| Crystal | Symmetry | Functional | Result |
|---|---|---|---|
| C4H8AsOPS2 | P-1 | r²SCAN+rVV10 | elastic constant (C24) -4.5 GPa; elastic constant (C25) 2.3 GPa; elastic constant (C26) -1.1 GPa; elastic constant (C34) -0.3 GPa; elastic constant (C35) -3.9 GPa; elastic constant (C36) -1.6 GPa |
| disilver oxalate | P21/c, monoclinic | r2SCAN | elastic constant (C11) 43.4 GPa; elastic constant (C12) 68.0 GPa; elastic constant (C13) 26.4 GPa; elastic constant (C22) 179 GPa; elastic constant (C23) 51.9 GPa; elastic constant (C33) 124 GPa |